When SbAs2Se6 (C2/c) is calculated with GGA-PBEsol, the DOS near E$_F$ (about ±0.4 eV) is 0.309 states/eV per atom, the G$_{VRH}$ is 19.60 GPa, the VRH-averaged elastic modulus E is 49.36 GPa, the Poisson's ratio (Hill) is 0.259, the speed of sound (longitudinal, polycrystalline) is 3.248 km/s and the S-wave velocity of the polycrystalline material is 1.851 km/s.
We ran r2SCAN meta-GGA on the (11$\bar{2}$0) face of BaLaPd$_2$Sb$_2$ (#164) (9.1 Å film) and found that its surface energy σ is 0.87 J m-2.